With r²SCAN+rVV10, we obtain for the (11-1) surface of Al4Hf3S12 (C2/m) a surface energy of 0.78 J/m².
With r²SCAN+rVV10, we obtain for cubic Ba$_2$La$_3$Ac$_3$In$_8$(110) (#221) a surface energy of 0.78 J/m².
Calculations on tetragonal YCuOSe(001) (#129) with r²SCAN+rVV10 yield a surface energy of 0.96 J/m².
With r²SCAN+rVV10, we obtain for monoclinic TlCl$_3$(11$\bar{2}$) (#12) a surface energy of 0.18 J/m².
Calculations on tetragonal Hf$_4$IrTl(001) (#123) (another cut) with r2SCAN meta-GGA yield a surface energy of 1.46 J/m².
With r2SCAN meta-GGA, we obtain for hexagonal Zr$_3$Nb$_2$Ga$_4$(0001) (#193) a surface energy of 2.08 J/m².
Calculations on the (112) surface of YAu2 (I4/mmm) with r²SCAN+rVV10 yield a surface energy of 1.45 J/m².
With r²SCAN+rVV10, we obtain for hexagonal BaAuH(21$\bar{3}$1) (#194) a surface energy of 0.63 J/m².
Calculations on the (101) facet of tetragonal Cl4Cs2I2Pd (I4/mmm, no. 139) with r²SCAN+rVV10 yield a surface energy of 0.23 J/m².
With r2SCAN meta-GGA, we obtain for trigonal ScBeAlC$_2$(0001) (#156) (remark: may be polar) a surface energy of 2.11 J/m².
Calculations on cubic Pd$_3$In$_3$Ga$_4$(110) (#229) (another cut) with r²SCAN+rVV10 yield a surface energy of 1.14 J/m².
With r²SCAN+rVV10, we obtain for the (210) surface of β-PbO2 (P42/mnm) a surface energy of 1.22 J/m².